With DFT (r2SCAN), we obtain for neutral palladium on the lanthanum site in La2Pd6B in P-3m1 (27-atom cell) an average outward displacement of the defect's nearest neighbors of -0.088 Å and a largest displacement magnitude among host-lattice atoms of 0.257 Å. Calculations on the neutral tin vacancy in MnFe2Sn in R-3m (32-atom cell) with DFT (PBEsol) (remark: doubtful) yield an average outward displacement of the defect's nearest neighbors of -0.505 Å and a largest displacement magnitude among host-lattice atoms of 0.947 Å. With DFT (r2SCAN), we obtain for the neutral indium vacancy in Sr5Ag2In in Fmmm (32-atom cell) an average outward displacement of the defect's nearest neighbors of 0.062 Å and a largest displacement magnitude among host-lattice atoms of 0.209 Å. Calculations on neutral titanium on the silicon site in TaTi2C2Si in P-3m1 (48-atom cell) with DFT (r2SCAN) yield an average outward displacement of the defect's nearest neighbors of 0.076 Å and a largest displacement magnitude among host-lattice atoms of 0.098 Å. With DFT (PBEsol), we obtain for the neutral nitrogen vacancy (next to 6 Cr) in Hf2ZrCr2N5 in R-3m (40-atom cell) an average outward displacement of the defect's nearest neighbors of 0.063 Å and a largest displacement magnitude among host-lattice atoms of 0.067 Å. Calculations on neutral lead on the sodium site in NaIrPb2O6 in R3 (40-atom cell) with DFT (r2SCAN) yield an average outward displacement of the defect's nearest neighbors of 0.038 Å and a largest displacement magnitude among host-lattice atoms of 0.221 Å. With DFT (r2SCAN), we obtain for the neutral aluminum vacancy (3-fold site) in LuAl3C3 in P6_3/mmc (56-atom cell) an average outward displacement of the defect's nearest neighbors of 0.095 Å and a largest displacement magnitude among host-lattice atoms of 0.095 Å. Calculations on a neutral Mg vacancy in Mg2GeSe4 in I-42m (35-atom cell) with DFT (r2SCAN) yield an average outward displacement of the defect's nearest neighbors of -0.201 Å and a largest displacement magnitude among host-lattice atoms of 0.223 Å. Calculations on the neutral scandium vacancy (next to 2 S and 4 Se) in Sc5Se4S in I4/m (30-atom cell) with DFT (r2SCAN) yield an average outward displacement of the defect's nearest neighbors of 0.010 Å and a largest displacement magnitude among host-lattice atoms of 0.108 Å. With DFT (PBEsol), we obtain for the neutral germanium vacancy (site 2 of 2) in Si3CGe2 in P3m1 (24-atom cell) an average outward displacement of the defect's nearest neighbors of -0.509 Å and a largest displacement magnitude among host-lattice atoms of 0.574 Å. Calculations on a neutral Br vacancy in FeOBr in P2/c (24-atom cell) with rVV10 yield an average outward displacement of the defect's nearest neighbors of 0.239 Å and a largest displacement magnitude among host-lattice atoms of 0.241 Å. With DFT (PBEsol), we obtain for the neutral silicon vacancy in Fe13Si3 in Pm-3m (32-atom cell) an average outward displacement of the defect's nearest neighbors of -0.089 Å and a largest displacement magnitude among host-lattice atoms of 0.090 Å.